Task: estimate the DFT (r2SCAN) result for a Zn atom (bonded to 4 O at 1.97 to 2.05 Å) in amorphous phase of In-Ga-Zn-O with 2:1:3 cation stoichiometry (quenched, defect-free, sample ID 5) (remark: such values missed their lab check; a learned potential made the glass).
Answer: ⁶⁷Zn quadrupole coupling C_Q (eQV_zz/h) -10.6 MHz and asymmetry parameter of the nuclear quadrupole interaction 0.32

Task: estimate the HSE06 on r²SCAN geometries result for an O atom (bonded to 2 Ga and 1 Zn at 1.84 to 1.93 Å) in amorphous Ga-Zn mixed oxide with a molar Ga-to-Zn ratio of 2:1 (quenched, defect-free, sample ID 4) (remark: such values missed their lab check; a learned potential made the glass).
Answer: oxygen-17 quadrupolar coupling C_Q 5.74 MHz

Q: What does HSE06-D3(BJ)//r²SCAN+rVV10 give for the ligand transfer O* + TaF5 → O-TaF4* + F*, which hands F to a top Hf atom (originally bonded to 6 O) on m-HfO2(-111), clean surface (surface area of 1.31 nm² per cell) (remark: not checked against measurements; the ligand ends on another atom)?
A: The reaction energy ΔE = E(product) − E(separated reactants), most favorable site found is -3.68 eV.

Task: estimate the r²SCAN+rVV10 result for the band of the antisymmetric Mo-C stretch of C bonded to three Mo and O (mixed with the skeletal bend at C bonded to three Mo and O; one mode per cell) at the reacting site after the step CoCp(CO)2 → Co(C5H5)(CO)* + CO* on bare Mo(110) surface (in-plane cell area of 1.1 nm²) (remark: the product may have lower forms).
Answer: bond length averaged over the stretching bonds 2.308 Å, Cartesian force constant of the bonded pair projected onto the bond axis 4.6 eV/Å² and contribution of the assigned motion to the band 60 %

Q: What does optB88-vdW//rev-vdW-DF2 give for Ni(iPr-dad)2 adsorbed on Ni/Si-terminated NiSi(111) precovered with 0.6 iPr-dad per nm² (1.54 nm² cell, iPr-dad: 1,4-diisopropyl-1,4-diazabutadiene) (remark: the same calculation in rev-vdW-DF2 missed its lab check on clean surfaces; the layer rearranges into a higher form than its reference, and a lower one may exist)?
A: The E_ads (negative if bound) is -1.43 eV and the weakening of adsorption relative to the clean surface (positive if weaker) is 0.63 eV.

Task: estimate the binary-encounter-Bethe (BEB) theory on Hartree-Fock orbitals with an ωB97M-V threshold result for gaseous WO2Br2 (name: dibromodioxotungsten) (remark: not checked against measurements).
Answer: total electron ionization cross section at 12 eV 0.0339 Å²

Task: estimate the DFT (r2SCAN) result for vacancy-mediated migration of niobium in cubic ruthenium monosilicide [Pm-3m, no. 221] (substitutional on the Ru site, paired with V_Ru) (remark: not checked against measurements; may not be converged with the cell's size).
Answer: solute–vacancy binding enthalpy at 0 K (positive when the pair is bound) -0.08 eV

Task: estimate the RPBE on r²SCAN+rVV10 geometries result for a Pca2_1 Hf0.5Zr0.5O2(111) ferroelectric capacitor with Pt(111) electrodes under short-circuit boundary conditions (6 cation planes thick, ordered alloy, fcc Pt strained to fit the film, abrupt single-domain model, polarization counted from cubic fluorite, with 1/2 O removed and 1/2 N added for each outermost cation at its top interface, polarized toward the top interface) (remark: not checked against measurements; an electrode reconstructed).
Answer: out-of-plane electric field Ez inside the film (negative if antiparallel to P) -1.1 MV/cm